r2SCAN+D3(BJ) run on Zr4O4Te3S (space group I4mm) (remark: doubtful: the cell and its end members may not have kept one structure) finished: enthalpy of mixing ΔH_mix from the P4/nmm end members ZrOTe and ZrOS = 34.34 meV atom⁻¹